[r2SCAN meta-GGA] low quartz (silicon dioxide), hydrogen at an interstitial site neighboring a germanium atom occupying a silicon lattice site, charge state +1: Bader charge of one O atom 0.9 Å from the defect center = -1.43 e, Bader charge of one O atom 1.9 Å from the defect center = -1.43 e, Bader charge of one O atom 2.4 Å from the defect center = -1.43 e, Bader charge of one Si atom 2.6 Å from the defect center = 3.25 e, Bader charge of one O atom 2.6 Å from the defect center = -1.42 e, Bader charge of one O atom 2.9 Å from the defect center = -1.62 e